First-principles data

Task: estimate the DFT (r2SCAN) result for carbon at the [1-10] tilt Σ3 (112) symmetric coincidence-site-lattice grain boundary in BCC Mo (most stable site, one solute atom per 0.73 nm²).
Answer: shortest C-Mo distance from the solute 2.04 Å, Bader charge of the C solute -1.56 e and Voronoi volume of the C solute 9.3 Å³